Computed values

| Formula | Symmetry | System | Theory | Result |
|---|---|---|---|---|
| TaTiMg | No. 129 | - | r2SCAN+SOC | near-Fermi-level density of states (DOS, window half-width ≈ 0.4 eV) 0.920 states/eV per atom |
| (11$\bar{2}$0)-oriented NiCo$_2$Ir surface | No. 187 | film thickness 5.2 Å | r2SCAN+rVV10 | near-Fermi-level density of states (DOS, window half-width ≈ 0.2 eV) 0.928 states/eV per atom; spin polarization near E$_F$ -67.30 %; largest local magnetic moment (spin contribution) 2.173 Bohr magnetons |